formula & space group & method & result \\
\hline
ordered RuGe0.2Si0.8 & P4/mmm, no. 123 & r2SCAN & incompressibility 271 GPa \\
K4MgCdSn2 intermetallic & P-6m2, no. 187 & r2SCAN & colour parameter L* 75; CIELAB a* (+ red, − green) 1; yellowness (b*) -2; CIELAB chroma 2 \\